{"compound": "rutile TiO2 (110) with no adsorbates", "system": "reaction TiCl4 → TiCl3* + Cl* (dissociative adsorption), 1.15 nm² surface cell", "method": "r2SCAN+rVV10", "remark": "sensitive to the slab's thickness", "Ti–O distance for the bond formed in the reaction, in the product [Å]": 1.77, "Cl–Ti distance for the bond formed in the reaction, in the product [Å]": 2.23}